Computed values

tetragonal Ag₈Ir₈O₂₇ (P-4m2)
functional: r²SCAN
K0: 159 GPa

cubic LiScTe₂ (Fd-3m)
functional: r²SCAN
average volume per atom: 26.1 Å^3/atom

orthorhombic ScTaW₂C₄ (Pnma)
functional: r²SCAN
theoretical VBM–CBM gap: 0.00 eV

trigonal CaLu₃BiSi₃O₁₃ (P-3)
functional: r²SCAN
average volume per atom: 12.1 Å^3/atom

monoclinic La(O₂)F (P2₁/m), spin polarisation off
functional: r²SCAN
average volume per atom: 13.3 Å^3/atom

tetragonal Ga₂Al₇ (P4/mmm)
functional: r²SCAN
K0: 83 GPa

Fe5Co6Ga (Immm)
functional: r²SCAN
net spin moment: 2.07 μ_B/atom

triclinic CsSe₄S₅ (P-1)
functional: GGA-PBEsol
Wulff-averaged surface energy: 0.12 J/m²
dominant facet family's share of the equilibrium crystal shape (ECS) area: 30 %
Wulff shape flatness: 1.16
Wulff shape elongation: 1.65
E_f of a 5 nm nanoparticle: -0.148 eV/atom

triclinic Ag₁₅Cd₈MoSi₈Te₈Se₂₄ (P1)
functional: r²SCAN+rVV10
average volume per atom: 26.4 Å^3/atom

tetragonal Ba₅PtAuAl₁₈ (P4/nmm)
functional: r²SCAN
shear modulus of elasticity: 37 GPa
Young's modulus: 92 GPa

trigonal Ba₂Sc₆C₃Te₆ (P-31m)
functional: r²SCAN
density ρ: 5.41 g/cm3
E_hull (compound itself excluded from the hull): 322 meV per atom
cohesion energy: 4.81 eV/atom
N(EF): 0.22 per eV per atom

monoclinic Ba₃FeW₂O₁₂ (C2/c)
functional: r²SCAN
maximum local moment m_max: 1.28 Bohr magnetons
Js: 0.00 T
energetic preference for ferromagnetism over the lowest-lying alternative ordering: -2 meV per magnetic atom